Within SevenNet-l3i5 (machine-learned potential), Y2B2O4SeS in Cm is found to have a shear sound speed (polycrystalline) of 2.445 km s⁻¹ and a Debye temperature (elastic) of 303.7 K. Ni3MnS4 in P-43m (-0.75% biaxial strain in the (110) plane) was studied in DFT-LDA, where its electronic DOS in a window of about ±0.2 eV centered on the Fermi energy equals 0.502 states/eV per atom. Within DFT (PBEsol), SiPdGe in P-62m is found to have a V/N of 17.1 A^3/atom. ZrNiCuAl in F-43m (+1.5% biaxial strain in the (001) plane) was studied in DFT (PBEsol), where its V/N equals 14.4 A^3/atom.